Rb3SbSe3 (P213) | r2SCAN+rVV10 | electron effective mass: 6.90 m_0
CrVO4-type VPO4 (Cmcm) | r2SCAN+U | electron effective mass: 4.10 m_0
CrIn2ZnO6 (P1) | r2SCAN+U | electron effective mass: 6.90 m_0
Ga2PdBr4Cl4 (C2/m) | r2SCAN+rVV10 | electron effective mass: 4.50 m_0
YbNbO4 (C2/c) | r2SCAN | electron effective mass: 39.00 m_0
YSAG (yttrium scandium aluminum garnet) | r2SCAN | electron effective mass: 1.00 m_0
C8H6MoO3 (P2_1/c) | r2SCAN+rVV10 | electron effective mass: 18.00 m_0
C6H6O4 (P2_1/m) | r2SCAN+rVV10 | electron effective mass: 5.30 m_0
CaLi2At4 (C2/m) | r2SCAN+rVV10 | electron effective mass: 0.38 m_0
C10H8ClNO (P-1) | r2SCAN+rVV10 | electron effective mass: 7.40 m_0
CoAgPO4 (I-4) | r2SCAN+U | electron effective mass: 0.50 m_0
Cr4BeZnS8 (F-43m) | r2SCAN | electron effective mass: 1.00 m_0
NpP2S6 (P4_2/m) | r2SCAN+rVV10 | electron effective mass: 6.50 m_0
MnMg3Rb4F12 (Im-3m) | r2SCAN+U | electron effective mass: 0.51 m_0
tin disulfide (Fd-3m) | r2SCAN | electron effective mass: 0.44 m_0
Sn5Ti3S12 (Pm) | r2SCAN+rVV10 | electron effective mass: 1.30 m_0
Sr4N2IF (R-3m) | r2SCAN | electron effective mass: 0.38 m_0
ordered Cs0.5K0.375Na0.125Br (R-3m) | r2SCAN+rVV10 | electron effective mass: 0.39 m_0
Na3Ag3CdCl8 (R-3m) | r2SCAN | electron effective mass: 0.40 m_0
TaY6O12 (R-3) | r2SCAN | electron effective mass: 6.50 m_0
WYN3 (C2/c) | r2SCAN | electron effective mass: 1.80 m_0
CsRb3Au4 (R-3m) | r2SCAN | electron effective mass: 0.27 m_0
Rb6AuH2Cl3 (C2/m) | r2SCAN+rVV10 | electron effective mass: 0.90 m_0
C22H24La2O16 (P-1) | r2SCAN+rVV10 | electron effective mass: 11.00 m_0
Sc2CaSe4 (P2/m) | r2SCAN+rVV10 | electron effective mass: 0.52 m_0
oxammite ((NH4)2C2O4·H2O) | r2SCAN+rVV10 | electron effective mass: 2.00 m_0
VBiKBr6 (P-31c) | r2SCAN+U+rVV10 | electron effective mass: 7.40 m_0
Sn7Ba6S20 (C2/c) | r2SCAN+rVV10 | electron effective mass: 1.10 m_0
Cr3B7O13I (F-43c) | r2SCAN+U | electron effective mass: 29.00 m_0
Al3AgAs2Te2 (P-4m2) | r2SCAN+rVV10 | electron effective mass: 0.42 m_0
VMg3Br8 (R-3m) | r2SCAN+U+rVV10 | electron effective mass: 2.10 m_0
BaCoRuO5 (P-1) | r2SCAN+U | electron effective mass: 1.30 m_0